With HISS, we obtain for the vacancy-vacancy pair (V_O–V_O) in α-quartz SiO2 (No. 154) (net spin 0 μB at charge 0 and 1 μB at charge -1, in a metastable form at charge 0) (remark: such values missed their lab check) a relaxation energy (charge 0, from the geometry of charge -1) of 1.37 eV, a Huang Rhys factor (charge 0, from the geometry of charge -1) of 47, an effective phonon energy (charge 0, along the 0/-1 configuration coordinate) of 24 meV, a relaxation energy (charge -1, from the geometry of charge 0) of 1.46 eV, a Huang Rhys factor (charge -1, from the geometry of charge 0) of 46 and an effective phonon energy (charge -1, along the 0/-1 configuration coordinate) of 26 meV.

Calculations on a N interstitial defect in alpha-Al2O3 (net spin 0 μB at charge +3 and 1 μB at charge +2) with DD-r²SCAN (remark: the same atoms are lower as another defect; such values missed their lab check) yield a relaxation energy (charge +3, from the geometry of charge +2) of 2.65 eV, a Huang Rhys factor (charge +3, from the geometry of charge +2) of 33, an effective phonon energy (charge +3, along the +3/+2 configuration coordinate) of 78 meV, a relaxation energy (charge +2, from the geometry of charge +3) of 6.30 eV, a Huang Rhys factor (charge +2, from the geometry of charge +3) of 130 and an effective phonon energy (charge +2, along the +3/+2 configuration coordinate) of 48 meV.

Calculations on the W-vacancy pair (W_Hf–V_O) in monoclinic HfO2 (on the O site with 3 Hf neighbours at a mean 2.08 Å, net spin 2 μB at charge 0 and 3 μB at charge -1, in a metastable form at charge 0) with DD-r²SCAN (remark: such values missed their lab check) yield a relaxation energy (charge 0, from the geometry of charge -1) of 1.07 eV, a Huang Rhys factor (charge 0, from the geometry of charge -1) of 24, an effective phonon energy (charge 0, along the 0/-1 configuration coordinate) of 38 meV, a relaxation energy (charge -1, from the geometry of charge 0) of 1.06 eV, a Huang Rhys factor (charge -1, from the geometry of charge 0) of 24 and an effective phonon energy (charge -1, along the 0/-1 configuration coordinate) of 37 meV.